Simulation summary

Q: What does SevenNet-0 (machine-learned potential) give for InAlO3 (Imma)?
A: The arithmetic mean of the Voigt and Reuss shear moduli is 87.50 GPa and the VRH Young's modulus is 225.4 GPa.

Task: estimate the PBE+D3(BJ) result for akimotoite (MgSiO3) (R-3) (remark: doubtful: it includes the strain energy of another functional's geometry).
Answer: ΔEf -2.83 eV per atom
As measured, it has a formation enthalpy of -1509 kJ/mol, or -3.128 eV/atom (akimotoite, 298 K).

Task: estimate the DFT-PBEsol result for a film, in (111) orientation, of MgAg3 (about 9 Å thick).
Answer: lattice parameter a 5.769 Å, mean distance to the closest neighbouring atom 2.850 Å and z_max − z_min of the atomic positions 7.232 Å

Q: What does RPBE give for the (100) surface of NaAlSi (P4/nmm) (4.1 Å film)?
A: The calculated lowest direct bandgap is 0.424 eV.

Task: estimate the DFT-PBE result for LaAl2Pb2 (P-3m1).
Answer: lattice parameter a 4.965 Å, c-axis length 6.795 Å, calculated density 6.952 g cm⁻³, mean distance to the closest neighbouring atom 2.983 Å and min. internuclear distance 2.886 Å

Q: What does DFT-PBE give for Zr2CO (R-3m)?
A: The atomic volume is 12.7 A^3/atom.

Task: estimate the DFT (LDA) result for a (001)-oriented theta-Al2O3 surface (C2/m) (5.5 Å film).
Answer: calculated band gap Eg 3.05 eV
In experiments on bulk Al2O3 (θ, C2/m), the band gap is 7.4 eV.

Q: What does DFT-PBE give for Na3In (Fm-3m)?
A: The atomic volume is 30.0 A^3/atom.